Calculated properties

BaOs4Sb12 skutterudite, r2SCAN structure by DFT (r2SCAN) → ρ₀λ figure of merit in the constant-mean-free-path approximation 33.7 ×10⁻¹⁶ Ω m²
LuPb3 in No. 221, r2SCAN structure by LAK → ρ₀λ figure of merit in the constant-mean-free-path approximation 9.90 ×10⁻¹⁶ Ω m²
CaHgSn in No. 186, r2SCAN structure by DFT (r2SCAN) → (ρ₀λ)_a, constant mean free path 81.8 ×10⁻¹⁶ Ω m², ρ₀λ product along c (constant mean free path approximation) 175 ×10⁻¹⁶ Ω m², ρ×λ figure of merit (constant mean free path, from the isotropic average of the conductivity tensor) 99.4 ×10⁻¹⁶ Ω m²
La2MgNi2 in No. 127, r2SCAN structure by hybrid DFT (HSE06) → (ρ₀λ)_a, constant mean free path 20.9 ×10⁻¹⁶ Ω m², ρ₀λ product along c (constant mean free path approximation) 14.9 ×10⁻¹⁶ Ω m², ρ×λ figure of merit (constant mean free path, from the isotropic average of the conductivity tensor) 18.4 ×10⁻¹⁶ Ω m²